L10 NiFe in P4/mmm, Ag substituting for Fe, 1 in 16 by r²SCAN -> energy of substitution 1.44 eV
Pd1 S6 Ta2 in C2/m, zirconium-for-tantalum substitution (ZrTa), site fraction 1/6 by PET-OMAD-S (machine-learned potential) (remark: doubtful: it includes the strain energy of another functional's geometry) -> energy of substitution -0.78 eV
AlB2-type ScB2, molybdenum-for-scandium substitution (MoSc), site fraction 1/18 by r²SCAN -> energy of substitution 0.26 eV
C4 Ta1 Ti3 in Cmmm, scandium-for-titanium substitution (ScTi) (site 1 of 2), site fraction 1/12 by vdW-DF2 (remark: doubtful: it includes the strain energy of another functional's geometry) -> energy of substitution 0.33 eV
As1 Bi1 Ca2 O6 in Cmc21, antimony-for-bismuth substitution (SbBi), site fraction 1/4 by r²SCAN -> energy of substitution -0.17 eV
HfPdSn in P63mc, Zr substituting for Hf, 1 in 12 by r²SCAN -> energy of substitution -0.36 eV
hexagonal LiO in P63/mmc, sodium-for-lithium substitution (NaLi) (site 1 of 2), site fraction 1/36 by r²SCAN -> energy of substitution 0.89 eV
Ba2 Hf3 O8 in C2/m, phosphorus-for-oxygen substitution (PO) (site 1 of 3), site fraction 1/16 by r²SCAN -> energy of substitution 6.51 eV
B2 MnPd, copper-for-manganese substitution (CuMn), site fraction 1/16 by LDA (remark: doubtful: it includes the strain energy of another functional's geometry) -> energy of substitution -0.80 eV
Hf1 S7 Se1 Sn3 in Cm, arsenic-for-sulfur substitution (AsS) (site 5 of 7), site fraction 1/14 by rVV10 (remark: doubtful: it relaxed to a cell whose proportions differ from the given one's by over 8%) -> energy of substitution 1.80 eV
O9 S2 U1 in P-1, phosphorus-for-oxygen substitution (PO) (site 1 of 9), site fraction 1/18 by N12 (remark: doubtful: it includes the strain energy of another functional's geometry) -> energy of substitution 5.24 eV
Rb2BaO2 in C2/m, N substituting for O, 1 in 14 by SevenNet-l3i5 (machine-learned potential) -> energy of substitution 5.01 eV
Ba2 Ga7 Sn1 in C222, copper-for-gallium substitution (CuGa) (site 3 of 5), site fraction 1/21 by r²SCAN -> energy of substitution 0.41 eV
La6Rh2CoAu in R3, Ir substituting for Rh (next to 1 Au and 6 La), 1 in 8 by r²SCAN -> energy of substitution -0.18 eV
Br2 Cs2 I4 Nb1 in I4/mmm, tantalum-for-niobium substitution (TaNb), site fraction 1/4 by HSE06 (remark: doubtful: it includes the strain energy of another functional's geometry) -> energy of substitution 0.00 eV
ordered GaTe0.375Se0.5S0.125 in P1, arsenic-for-selenium substitution (AsSe) (site 3 of 4), site fraction 1/8 by r²SCAN+D3(BJ) (remark: doubtful) -> energy of substitution 1.45 eV
ordered Sn0.5Ge0.25Si0.25 in I212121, phosphorus-for-tin substitution (PSn) (next to 2 Ge and 2 Sn), site fraction 1/16 by r²SCAN+SOC (remark: doubtful: it includes the strain energy of another functional's geometry) -> energy of substitution 0.51 eV
Co1 Rh4 V4 in I4/mmm, copper-for-rhodium substitution (Cu_Rh), site fraction 1/12 by PET-OMat-S (machine-learned potential) -> energy of substitution 0.76 eV
HfAsP in P4/nmm, Zr substituting for Hf, 1 in 8 by HSE06 (remark: doubtful: the cells may differ in a second way, such as a distortion that only some of them made, so their differences needn't come from the stated change) -> energy of substitution -0.33 eV
In2GaAl3Sb6 in Pmm2, Zn substituting for Al (site 1 of 2), 1 in 6 by HSE06 (remark: doubtful: it includes the strain energy of another functional's geometry) -> energy of substitution 0.78 eV
Sb3 Te2 in R-3m, selenium-for-tellurium substitution (SeTe), site fraction 1/26 by r²SCAN -> energy of substitution -0.17 eV
BaCaRh2Ge2 in P4mm, Sb substituting for Ge (site 2 of 2), 1 in 8 by r²SCAN -> energy of substitution 0.05 eV
L12 VCo3, molybdenum-for-vanadium substitution (Mo_V), site fraction 1/8 by r²SCAN -> energy of substitution 0.80 eV
Ga2 Te5 in I4/m, magnesium-for-tellurium substitution (MgTe) (4-fold site), site fraction 1/40 by PBEsol -> energy of substitution -1.12 eV